Computed values

- Si-N bond scission by aqueous HCl in Si(NH2)3-NH2 (a model cluster for Si3N4), 1 M pre-complexed etchant, +3 explicit H2O, direct reaction, no adduct formed: ωB97M-V/SMD//B3LYP-D4 (remark: this method missed its lab check; another of the molecules may react from a side branch more easily; a lower path may exist; ωB97M-V's Si-N barriers are far below those from measured etch rates) continuum solvation part of the Gibbs energy barrier at 25 °C 15.6 kJ/mol, thermal enthalpy part of the Gibbs energy barrier at 25 °C 0.9 kJ/mol, entropic (-TΔS) part of the Gibbs energy barrier at 25 °C -1.7 kJ/mol